Computed values

With hybrid DFT (HSE06), we obtain for the Co-Ru-Sn compound CoRu₅Sn₆ (#12) (under biaxial strain of +2.4% in the (001) plane, other dimensions fixed) (remark: doubtful: the cell isn't fully relaxed) a computed energy band gap of 0.00 eV.
With r2SCAN+D3(BJ), we obtain for Ag₂BaGeS₃Se (#4) a computed energy band gap of 0.97 eV.
With DFT (r2SCAN), we obtain for TiMo₃Si₈ (titanium molybdenum silicide) (#6) (at the lattice parameters of TiMo₃Ge₈) a computed energy band gap of 0.00 eV.
Calculations on IrGe (iridium germanide) (#62) (under 3 GPa pressure) with DFT (r2SCAN) yield a computed energy band gap of 0.00 eV. When IrGe (B13, MnP type, Pnma) at ambient pressure is measured, the band gap is 0 eV (a metal, no gap).
With hybrid DFT (HSE06), we obtain for SrPbAsBr (#160) a computed energy band gap of 1.74 eV.
With r2SCAN0, we obtain for Ag₂InYBa₂S₂Se₄ (#12) (+1.5% uniaxial strain parallel to [100]) a computed energy band gap of 2.32 eV.
With WC, we obtain for Sr2As2O2Se3 (C2/m) a computed energy band gap of 0.78 eV.
Calculations on C₆H₁₄N₈NiO₂ (#14) (under 2 GPa pressure) with r2SCAN+rVV10 yield a computed energy band gap of 1.42 eV.
With evGW@r2SCAN, we obtain for ScGaO3 (Pmn21) a computed energy band gap of 5.95 eV.
Calculations on MgTa₂S₄ (magnesium tantalum sulfide) (#44) (under 16 GPa pressure) with DFT (r2SCAN) yield a computed energy band gap of 0.29 eV.
Calculations on the Ti-Fe-Co compound Ti₂FeCo (#123) (at the lattice parameters of Ti₂FeIr) with DFT-LDA yield a computed energy band gap of 0.00 eV.
Calculations on ordered SrTe₀.₇₅S₀.₂₅ (#221) (+2% uniaxial strain parallel to [001]) with DFT-LDA yield a computed energy band gap of 1.61 eV.
Calculations on the Ta-Ir-Co compound Ta₂Ir₅Co (#38) ((001) in-plane biaxial strain of -0.5%) with DFT (r2SCAN) yield a computed energy band gap of 0.00 eV.
Calculations on BaCuTe₂ (barium copper telluride) (#129) (under biaxial strain of +1% in the (001) plane, other dimensions fixed) with DFT (PBEsol) yield a computed energy band gap of 0.00 eV.
With DFT (r2SCAN), we obtain for Ru3Ni2GeSi4 (Amm2) a computed energy band gap of 0.00 eV.
With GW (G0W0@HSE06), we obtain for Y2ScInN4 (Fmmm) a computed energy band gap of 1.92 eV.
With HSE06+D3, we obtain for C₁₃H₁₂N₂O₂ (#2) ((001) in-plane biaxial strain of +0.8%) a computed energy band gap of 3.60 eV.
Calculations on HfNbCrN3 (C2/c) with HSE12s yield a computed energy band gap of 0.00 eV.
With DFT-LDA, we obtain for the Rh-Pt-Ni-Ga compound RhPtNiGa (#216) ((110) in-plane biaxial strain of +1.5%) a computed energy band gap of 0.00 eV.
With LAK, we obtain for NbWSe₄ (niobium tungsten selenide) (#8) a computed energy band gap of 0.00 eV.
Calculations on MnMo7 (P4/mmm) (+1.6% biaxial strain in the (100) plane, other dimensions held) with v2-sregTM yield a computed energy band gap of 0.00 eV.
With DFT (PBEsol), we obtain for ScBiSe₃ (scandium bismuth selenide) (#11) a computed energy band gap of 0.84 eV.
With M06-2X, we obtain for Zr2PtS6 (P-31m) (+2% biaxial strain in the (0001) plane) a computed energy band gap of 4.33 eV.
With DFT-LDA, we obtain for cubic AlPt₃ ((110) in-plane biaxial strain of -1.6%) a computed energy band gap of 0.00 eV.
With mBEEF, we obtain for Ti5Ga2C3 (R-3m) a computed energy band gap of 0.00 eV.
With r2SCAN+D3(BJ), we obtain for HgO (mercury oxide) (#154) ([112̄0] axis strained by +2%, remaining dimensions unchanged) a computed energy band gap of 1.46 eV. Experiment gives unstrained HgO (Pnma) a band gap of 2.2 eV.
With HSE06+D3, we obtain for C₁₅H₁₀O₂ (#2) (under 1.5 GPa pressure) a computed energy band gap of 2.41 eV.
Calculations on Mn₂MgNP (#63) with DFT (r2SCAN) yield a computed energy band gap of 0.00 eV.
With r2SCAN+SOC, we obtain for the Mg-Sn compound Mg₄Sn₃ (#71) a computed energy band gap of 0.00 eV.
Calculations on CdSn₄S₄Te (#87) with DFT (r2SCAN) yield a computed energy band gap of 0.30 eV.
With hybrid DFT (HSE06), we obtain for the Co-Ir-Pt-Al compound CoIrPt₄Al₈ (#12) ((010) in-plane biaxial strain of -1.6%) a computed energy band gap of 0.00 eV.
With AM05, we obtain for GaB4P5 (R3m) a computed energy band gap of 0.00 eV.